Q: What does rev-vdW-DF2 give for HCOOH adsorbed on Ru(10-15) precovered with 1.8 (Cp) per nm² (1.69 nm² cell)?
A: The adsorbate net charge from Bader charge analysis is -0.55 e, the work function change upon adsorption, ΔΦ is 0.09 eV and the highest-frequency harmonic mode of the adsorbate is 3374 1/cm.

Task: estimate the rev-vdW-DF2 result for SiH$_{2}$CH$_{3}$ on the Ni-precovered (7.8 atoms nm⁻²), Ni/Si-terminated NiSi(111) surface (surface cell area 1.16 nm²) (remark: a bond is so stretched that an adsorbate may be little more than its pieces; an adsorbed state may be short-lived).
Answer: adsorbate net charge from Bader charge analysis 0.17 e, work function change upon adsorption, ΔΦ -0.16 eV and highest-frequency harmonic mode of the adsorbate 3018 1/cm

Task: estimate the rev-vdW-DF2 result for H$_{2}$O adsorbed on Mo(321) with a precoverage of 9.0 CO nm⁻² (surface cell area 1.11 nm²) (remark: the layer rearranges into a higher form than its reference, and a lower one may exist; the layer has a lower arrangement that the search missed; the search may have missed a lower arrangement of the layer).
Answer: adsorbate net charge from Bader charge analysis 0.07 e and highest-frequency harmonic mode of the adsorbate 3409 1/cm

Task: estimate the rev-vdW-DF2 result for CH3CH(CH3)NCC adsorbed on Co/Si-terminated CoSi2(110).
Answer: adsorbate net charge from Bader charge analysis -2.58 e, ΔΦ upon adsorption (1 adsorbate per 1.21 nm²) -0.47 eV and highest-frequency harmonic mode of the adsorbate 3021 1/cm

Q: What does rev-vdW-DF2 give for Ni(CO)$_{4}$ on Si-terminated NiSi$_{2}$(111) with 5.2 preadsorbed CH$_{3}$ per nm² (surface cell area 1.15 nm²)?
A: The adsorbate net charge from Bader charge analysis is -0.05 e, the work function change upon adsorption, ΔΦ is -0.06 eV and the highest-frequency harmonic mode of the adsorbate is 2098 1/cm.

Q: What does rev-vdW-DF2 give for Si$_{2}$Cl$_{6}$* on Co/Si-terminated CoSi(100) bearing 0.6 pre-adsorbed 1,4-diisopropyl-1,4-diazabutadiene (iPr-dad) molecules per nm² (1.56 nm² cell, iPr-dad: 1,4-diisopropyl-1,4-diazabutadiene) (remark: an adsorbed state may be short-lived)?
A: The adsorbate net charge from Bader charge analysis is -0.78 e, the work function change upon adsorption, ΔΦ is 0.51 eV and the highest-frequency harmonic mode of the adsorbate is 536 1/cm.

Q: What does rev-vdW-DF2 give for SiHCl3 adsorbed on Ru/Si-terminated CsCl-type RuSi(110) precovered with 12.3 F per nm² (0.97 nm² cell) (remark: the surface itself rearranges; the layer rearranges into a lower form than its reference; may include a further rebuilding of the surface)?
A: The adsorbate net charge from Bader charge analysis is 0.05 e, the work function change upon adsorption, ΔΦ is -0.16 eV and the highest-frequency harmonic mode of the adsorbate is 2249 1/cm.

Task: estimate the rev-vdW-DF2 result for CH$_{2}$CHCH$_{2}$ at Ni-terminated Ni$_{2}$Si(100) (δ phase, b < a < c axis convention) precovered by 5.7 SiCl per nm² (surface cell area 1.05 nm²) (remark: the layer rearranges into a higher form than its reference, and a lower one may exist).
Answer: adsorbate net charge from Bader charge analysis -0.08 e, work function change upon adsorption, ΔΦ -0.06 eV and highest-frequency harmonic mode of the adsorbate 3146 1/cm

Task: estimate the rev-vdW-DF2 result for SiF$_{3}$ on Si-terminated TaSi$_{2}$(10$\bar{1}$2) with 3.9 Cl atoms per nm² preadsorbed (surface cell area 1.53 nm²).
Answer: adsorbate net charge from Bader charge analysis -0.35 e, work function change upon adsorption, ΔΦ 0.22 eV and highest-frequency harmonic mode of the adsorbate 887 1/cm

Task: estimate the r²SCAN+rVV10 result for O$_{3}$ adsorbed on a bare amorphous HfO$_{2}$ slab (molecularly adsorbed at 0.84 per nm²) (remark: one small patch, and a learned potential made the glass).
Answer: Q$_{Bader}$(adsorbate), net -0.50 e and E$_{vac}$(after adsorption) − E$_{vac}$(before adsorption) 0.06 eV

Task: estimate the rev-vdW-DF2 result for TiBr on a C54 TiSi$_{2}$(131) surface terminated by both Si and Ti atoms (indexed with a < b < c).
Answer: adsorbate net charge from Bader charge analysis 0.47 e, ΔΦ upon adsorption (1 adsorbate per 1.11 nm²) -0.03 eV and highest-frequency harmonic mode of the adsorbate 289 1/cm

Task: estimate the rev-vdW-DF2 result for SiH2Cl adsorbed on Si-terminated tetragonal MoSi2(112) precovered with 3.6 (Cp) per nm² (surface cell area 1.65 nm²) (remark: the search may have missed a lower arrangement of the layer).
Answer: adsorbate net charge from Bader charge analysis -0.12 e, work function change upon adsorption, ΔΦ 0.21 eV and highest-frequency harmonic mode of the adsorbate 2230 1/cm

Q: What does rev-vdW-DF2 give for SiClI2 adsorbed on Si-terminated HfSi(210) (axes b < c < a) (remark: some starts fell apart, so it may be short-lived)?
A: The adsorbate net charge from Bader charge analysis is -0.73 e, the ΔΦ upon adsorption (1 adsorbate per 1.07 nm²) is 0.42 eV and the highest-frequency harmonic mode of the adsorbate is 469 1/cm.

Task: estimate the r²SCAN+rVV10 result for Re(0001) with adsorbed BCl$_{3}$ and no other surface species or termination layer (molecularly adsorbed at 0.95 per nm²) (remark: at best metastable, as a reacted form is lower in r2SCAN+rVV10).
Answer: Q$_{Bader}$(adsorbate), net -0.75 e and adsorption-induced work function change -0.33 eV

Task: estimate the r²SCAN+rVV10 result for EtOH adsorbed on α-cristobalite SiO2(101) with 4.9 Si-H per nm² (coverage 0.61 per nm², intact).
Answer: Q$_{Bader}$(adsorbate), net -0.01 e and E$_{vac}$(after adsorption) − E$_{vac}$(before adsorption) -0.06 eV

Q: What does rev-vdW-DF2 give for CH$_{2}$ adsorbed on RuAl(110) exposing both Al and Ru atoms?
A: The adsorbate net charge from Bader charge analysis is -0.63 e, the ΔΦ upon adsorption (1 adsorbate per 1.01 nm²) is -0.11 eV and the highest-frequency harmonic mode of the adsorbate is 2920 1/cm.

Q: What does rev-vdW-DF2 give for SiH$_{2}$I$_{2}$* on Si-terminated RhSi(011) (MnP prototype, b < a < c) at a preadsorbed I coverage of 8.2 nm⁻² (surface cell area 1.58 nm²)?
A: The adsorbate net charge from Bader charge analysis is 0.02 e, the work function change upon adsorption, ΔΦ is -0.17 eV and the highest-frequency harmonic mode of the adsorbate is 2195 1/cm.

Q: What does rev-vdW-DF2 give for AlH(CH3)2 adsorbed on Al-terminated γ-TiAl(110) precovered with 4.4 N(CH3)2 per nm² (surface cell area 1.37 nm²) (remark: the layer rearranges into a higher form than its reference, and a lower one may exist; an adsorbed state may be short-lived)?
A: The adsorbate net charge from Bader charge analysis is -0.74 e, the work function change upon adsorption, ΔΦ is 0.00 eV and the highest-frequency harmonic mode of the adsorbate is 2999 1/cm.

Task: estimate the rev-vdW-DF2 result for H* on Rh(211) in the presence of 2.2 adsorbed MeCp per nm² (surface cell area 1.78 nm²).
Answer: adsorbate net charge from Bader charge analysis -0.16 e, work function change upon adsorption, ΔΦ 0.01 eV and highest-frequency harmonic mode of the adsorbate 1313 1/cm

Task: estimate the rev-vdW-DF2 result for AlH3(N(CH3)3) adsorbed on Al-terminated θ-CuAl2(001) precovered with 6.2 I per nm² (1.46 nm² cell) (remark: the layer rearranges into a higher form than its reference, and a lower one may exist).
Answer: adsorbate net charge from Bader charge analysis -0.27 e, work function change upon adsorption, ΔΦ -1.06 eV and highest-frequency harmonic mode of the adsorbate 3067 1/cm

Q: What does rev-vdW-DF2 give for W(CH$_{3}$)(ads) on Si-terminated t-WSi$_{2}$(112) with preadsorbed Si (14.5 nm⁻²) (surface cell area 1.24 nm²) (remark: the surface itself rearranges; the search may have missed a lower arrangement of the layer)?
A: The adsorbate net charge from Bader charge analysis is 0.14 e, the work function change upon adsorption, ΔΦ is -0.01 eV and the highest-frequency harmonic mode of the adsorbate is 2993 1/cm.

Q: What does r²SCAN+rVV10 give for CCTBA adsorbed on bare Pd(111) (molecularly adsorbed at 0.61 per nm²) (remark: partly dissociated, with a bond stretched by over 18%)?
A: The Q$_{Bader}$(adsorbate), net is -0.36 e and the adsorption-induced work function change is -0.09 eV.

Q: What does rev-vdW-DF2 give for the F adatom on Cl-precovered, Si-terminated NbSi$_{2}$(10$\bar{1}$2) (5.2 Cl/nm²) (surface cell area 1.53 nm²)?
A: The adsorbate net charge from Bader charge analysis is -0.86 e, the work function change upon adsorption, ΔΦ is 0.18 eV and the highest-frequency harmonic mode of the adsorbate is 603 1/cm.

Task: estimate the rev-vdW-DF2 result for PtCl2(CO)2 adsorbed on Si-terminated PtSi(011) (axes b < a < c) precovered with 5.7 Cl per nm² (1.58 nm² cell).
Answer: adsorbate net charge from Bader charge analysis 0.00 e, work function change upon adsorption, ΔΦ 0.02 eV and highest-frequency harmonic mode of the adsorbate 2124 1/cm

Q: What does r²SCAN+rVV10 give for CoCp(CO)2 adsorbed on GaN(0001), with OH on three in four of the top Ga atoms and H2O on the rest (coverage 0.95 per nm², intact) (remark: the slab has an unscreened polarization field; the surface is metastable, as it has a lower form)?
A: The Q$_{Bader}$(adsorbate), net is 0.02 e and the E$_{vac}$(after adsorption) − E$_{vac}$(before adsorption) is -0.47 eV.

Q: What does r²SCAN+rVV10 give for MgCp2 adsorbed on bare TiN(100) (molecularly adsorbed at 0.86 per nm²) (remark: partly dissociated, with a bond stretched by over 18%)?
A: The Q$_{Bader}$(adsorbate), net is 0.08 e and the adsorption-induced work function change is 0.24 eV.

Task: estimate the rev-vdW-DF2 result for IrCl3 adsorbed on Si-terminated IrSi(011) (axes b < a < c) with 7.6 Si per nm² adsorbed beforehand (lateral cell area: 1.57 nm²) (remark: an adsorbed state may be short-lived; it may split as it lands).
Answer: adsorbate net charge from Bader charge analysis -2.00 e, work function change upon adsorption, ΔΦ 0.65 eV and highest-frequency harmonic mode of the adsorbate 302 1/cm

Task: estimate the r²SCAN+rVV10 result for MoCl$_{5}$ adsorbed on fluorinated anatase TiO$_{2}$(101), with 5.2 terminal F and 5.2 bridging F per nm² (molecularly adsorbed at 0.86 per nm²) (remark: the gap nearly closes, so it's sensitive to the cell and method).
Answer: Q$_{Bader}$(adsorbate), net 0.25 e, E$_{vac}$(after adsorption) − E$_{vac}$(before adsorption) -0.32 eV and modulus of the adsorbate's Hirshfeld-projected spin magnetic moment 0.72 μ_B

Task: estimate the r²SCAN+rVV10 result for aniline adsorbed on bare β-Si3N4(10-10) (molecularly adsorbed at 0.76 per nm²) (remark: at best metastable, as a reacted form is lower in r2SCAN+rVV10; a bond of the surface opens).
Answer: Q$_{Bader}$(adsorbate), net 0.12 e and E$_{vac}$(after adsorption) − E$_{vac}$(before adsorption) -1.87 eV

Q: What does r²SCAN+rVV10 give for CH4 adsorbed on hydroxylated monoclinic ZrO2(-111), with 2.3 terminal OH, 2.3 bridging OH and 2.3 H2O per nm² (coverage 0.75 per nm², intact)?
A: The Q$_{Bader}$(adsorbate), net is 0.00 e and the E$_{vac}$(after adsorption) − E$_{vac}$(before adsorption) is -0.09 eV.

Q: What does r²SCAN+rVV10 give for Si$_{2}$H$_{6}$ adsorbed on the clean In$_{0.5}$Ga$_{0.5}$As(110) surface (molecularly adsorbed at 0.69 per nm²) (remark: the alloy is an ordered stand-in; some Bader basins are ill defined)?
A: The Q$_{Bader}$(adsorbate), net is -0.01 e.

Q: What does r²SCAN+rVV10 give for TDMAS adsorption on bare Cu(100) (molecularly adsorbed at 0.99 per nm²)?
A: The Q$_{Bader}$(adsorbate), net is 0.01 e and the adsorption-induced work function change is -1.83 eV.